1. CsTl2Bi3Te6 (P-3m1, no. 164): HSE06 theoretical energy band gap 0.86 eV
2. VOF3 (Imm2): r2SCAN+D4 theoretical smallest direct gap 3.36 eV